First-principles data

* ZrSe₂ (space group P3̄m1, no. 164), wavelength: 1550: HSE06 hybrid DFT HSE06 refractive index at 1550 nm 3.40, double refraction at 1550 nm calculated from HSE06 hybrid-functional bands 0.406